First-principles data

| formula | space group | system | theory | remark | formation energy [eV] |
|---|---|---|---|---|---|
| TiNb2Sn | P42/mmc | neutral Sn vacancy, 32-atom cell, from the pure elements | r2SCAN+SOC | doubtful: it includes the strain energy of another functional's geometry | 4.4 |
| trigonal AuCu₇Sn₈ | #164 | neutral vacant copper site (VCu) (site 2 of 4), pure-element reservoirs, 48-atom supercell | PET-OMat-S (machine-learned potential) | - | 0.5 |
| ScFe5Ga7 | Imm2 | neutral Fe-on-Ga antisite (next to 5 Fe, 5 Ga and 2 Sc), 26-atom cell, from the pure elements | r2SCAN | - | 0.3 |
| trigonal MgPb₃Sn₂Se₆ | #156 | neutral antisite lead on the selenium sublattice (PbSe) (site 6 of 6), pure-element reservoirs, 36-atom supercell | PBEsol | doubtful | 3.1 |
| MgHgZn2Te4 | R3m | neutral Zn vacancy (site 2 of 2), 32-atom cell, from the pure elements | HSE06 | doubtful: it includes the strain energy of another functional's geometry | 3.1 |
| tetragonal Ti₂Pt₉Ge | #123 | neutral vacant titanium site (VTi), pure-element reservoirs, 24-atom supercell | SCAN | doubtful: it includes the strain energy of another functional's geometry | 3.8 |
| rhombohedral In₄Al₃P₇ | #160 | neutral antisite phosphorus on the aluminum sublattice (PAl) (site 2 of 3), pure-element reservoirs, 42-atom supercell | HSE06 | doubtful: it includes the strain energy of another functional's geometry | 3.4 |
| monoclinic TiPt₂S₃Se₃ | #8 | neutral vacant sulfur site (VS) (site 1 of 3), pure-element reservoirs, 27-atom supercell | optB88-vdW | doubtful: it includes the strain energy of another functional's geometry | 1.8 |
| trigonal Hf₃Zr₂SSe₉ | #156 | neutral antisite zirconium on the hafnium sublattice (ZrHf) (site 1 of 3), pure-element reservoirs, 45-atom supercell | rVV10 | - | -0.1 |
| orthorhombic Ti₃Ir | #71 | neutral antisite titanium on the iridium sublattice (TiIr), in the titanium-rich limit, using a cell of 36 atoms | BLYP | doubtful: it includes the strain energy of another functional's geometry | 0.5 |
| cubic NbIrCo₄ | #216 | neutral carbon interstitial defect (Cᵢ), pure-element reservoirs, 24-atom supercell | r2SCAN | - | 2.1 |
| tetragonal Cd₇Se₅Te₂ | #119 | neutral vacant selenium site (VSe) (site 3 of 3), pure-element reservoirs, 28-atom supercell | vdW-DF-cx | doubtful: it includes the strain energy of another functional's geometry | 2.6 |
| orthorhombic Al₇P₂As₅ | #44 | neutral antisite phosphorus on the arsenic sublattice (PAs) (site 1 of 3), pure-element reservoirs, 28-atom supercell | rMS-RPBEl | doubtful: it includes the strain energy of another functional's geometry | -0.3 |
| monoclinic In₃Al₃P₅Sb | #8 | neutral antisite antimony on the indium sublattice (SbIn) (site 1 of 3), pure-element reservoirs, 36-atom supercell | PBEsol | - | 1.6 |
| monoclinic ordered In₀.₆₂₅Ga₀.₃₇₅N | #6 | neutral vacant indium site (VIn) (site 2 of 5), pure-element reservoirs, 32-atom supercell | r2SCAN | - | 6.1 |
| rhombohedral Hf₃NbAl₈ | #160 | neutral antisite niobium on the aluminum sublattice (NbAl) (site 2 of 4), pure-element reservoirs, 48-atom supercell | HSE06 | doubtful: it includes the strain energy of another functional's geometry | 0.3 |